DFT results

BN in P-6m2 / GFN1-xTB (tight binding) / DOS within ~0.2 eV of E_F: 0.333 states/eV per atom / Fermi velocity averaged over the Fermi surface: 4.935 10⁵ m/s / ΔE relative to the ZB phase: 2488 meV per atom
rock-salt ZrB / PBE / DOS within ~0.2 eV of E_F: 0.578 states/eV per atom / Fermi velocity averaged over the Fermi surface: 6.466 10⁵ m/s / Drude ħω_p (rms average over x, y and z): 6.806 eV / (ρλ)_avg over directions: 7.170 10⁻¹⁶ Ω m²